| crystal | space group | case | functional | result |
|---|---|---|---|---|
| ZrNb2Mo2 | Cmcm, #63 | (001) facet, 4.7 Å slab | HSE03 | computed band gap 0.00 eV |
| Sr3CaIr2Au2In8 | Cm, #8 | - | HSE06 | density of states within about 0.4 eV of the Fermi level 0.382 states/eV per atom; energy of mixing from Sr2IrAuIn4 and Ca2IrAuIn4 in the Amm2 structure -0.130 meV/atom |
| PtGeS | Pca21, #29 | (100) facet, 11.7 Å slab | LDA | electron affinity 5.13 eV |
| cation-ordered wurtzite Zn3WN4 | - | P substituting for N (site 3 of 3), 12.5% P-doped | HSE06 | lattice constant a 6.708 Å; lattice constant b 5.809 Å; lattice constant c 5.421 Å; mean distance from the doped site to its 4 nearest neighbours 2.324 Å; change in volume per atom 7.386 % |
| iron diboride (FeB2) | P63/mmc, #194 | (10-10) facet, 9.6 Å slab | AM05 | magnetic moment 0.08 μB/atom |
| HgIn4As4Se | R3m, #160 | - | PBEsol | volume 28.3 Å³/atom |
| MgCd4HgTe6 | Cm | - | DD-r2SCANH | computed widest gap near the Fermi level 1.507 eV; computed gap between filled and empty levels 1.507 eV |
| In2Se | P-3m1 | (11-20) surface, 8.1 Å film | r2SCAN | mean distance to the nearest neighbour 2.828 Å; distance between the film's outermost nuclei 6.286 Å; shortest distance between two atoms 2.793 Å |
| Y2RuNi3Ga4 | P-4m2, #115 | neutral missing Ga atom (site 1 of 3), supercell size: 30 atoms, reference: pure elements | r2SCAN | formation energy 1.66 eV |
| TiSiC2 | P63mc, #186 | In substituting for Si, on 1 of 8 sublattice sites | r2SCAN | substitution energy 3.28 eV |
| PtPdSi2 | Pmc21 | Ge substituting for Si (next to 2 Pd, 4 Pt and 2 Si), 25% Ge | LDA | density of states within about 0.4 eV of the Fermi level 0.269 states/eV per atom |
| CsRbZn2P2 | P-3m1, #164 | (11-20) facet, 10.2 Å slab | r2SCAN | surface energy 0.40 J/m2 |